First-principles data

Within HSEsol, the (110) face of Sc₂Au₃Ag (P4mm) (5.0-Å-thick slab) is found to have a density of states within about 0.2 eV of the Fermi level of 0.517 states/eV per atom.
Within SCAN+rVV10, the (100) face of IrB (Pnma) (11.5-Å-thick slab) is found to have a density of states within about 0.2 eV of the Fermi level of 0.119 states/eV per atom.
Within vdW-DF-C09, the (10-10) surface of LaIrAl (P-62m) (18.3 Å film) is found to have a density of states within about 0.2 eV of the Fermi level of 0.715 states/eV per atom.
Within r²SCAN, a (111) surface slab of SrTl₃ (thickness ≈ 8 Å, Ca substituted for the outermost Sr) (remark: doubtful: the k-mesh, or the interpolation on it, may be too coarse) is found to have a density of states within about 0.2 eV of the Fermi level of 0.678 states/eV per atom.